We ran BEEF-vdW on LiTiPdIn (space group F-43m) and found that its mh* (harmonic average over directions) is 1.067 m_e, its Hill shear modulus is 48.62 GPa, its Young's modulus E in the Hill approximation is 125.3 GPa, its single-crystal elastic constant C11 is 131.2 GPa and its single-crystal elastic constant C12 is 82.79 GPa.

When Ga4Ca2SO7 (space group R3m, rhombohedral) is calculated with r2SCAN+D3(BJ)-ATM, the mh* (harmonic average over directions) is 0.873 m_e.

We ran vdW-DF2 on SnInRbBr6 (space group P312, trigonal) (remark: doubtful) and found that its mh* (harmonic average over directions) is 4.989 m_e.

We ran LAK on SnCdSeO6 (space group P312, trigonal) (remark: doubtful) and found that its mh* (harmonic average over directions) is 1.525 m_e.

When Bi2Mg2NaCs (space group P4mm, tetragonal) is calculated with r2SCAN, the mh* (harmonic average over directions) is 0.418 m_e.

When antiperovskite Mg3NBi is calculated with WC, the mh* (harmonic average over directions) is 0.116 m_e.

We ran PBEsol on Cd3Ca2SrSe6 (space group C2, monoclinic) and found that its mh* (harmonic average over directions) is 0.497 m_e, its Hill shear modulus is 27.29 GPa, its Young's modulus E in the Hill approximation is 70.61 GPa, its highest Gamma-point phonon wavenumber of the calculated cell is 210.2 cm^-1, its VRH Poisson's ratio is 0.294 and its vL (polycrystal) is 4.119 km/s.

We ran PBEsol on Al2CS (space group P-4m2, tetragonal) and found that its mh* (harmonic average over directions) is 0.451 m_e, its Hill shear modulus is 66.89 GPa, its Young's modulus E in the Hill approximation is 168.8 GPa, its single-crystal elastic constant C11 is 246.1 GPa and its single-crystal elastic constant C12 is 25.81 GPa.

When ZnCs2Cl2Br2 (space group I4/mmm, tetragonal) is calculated with HSE06 (remark: doubtful), the mh* (harmonic average over directions) is 2.774 m_e.

When RbPCl3F (space group P1, triclinic) is calculated with HSE06 (remark: doubtful), the mh* (harmonic average over directions) is 4.818 m_e.

When VRbI3 (space group P63/mmc, hexagonal) is calculated with PBEsol (remark: not the ground state; doubtful), the mh* (harmonic average over directions) is 2.780 m_e.

We ran PBEsol on AlGa3InP5 (space group R3m, rhombohedral) and found that its mh* (harmonic average over directions) is 0.277 m_e, its Hill shear modulus is 45.69 GPa, its Young's modulus E in the Hill approximation is 115.2 GPa, its single-crystal elastic constant C11 is 148.1 GPa and its single-crystal elastic constant C12 is 49.12 GPa.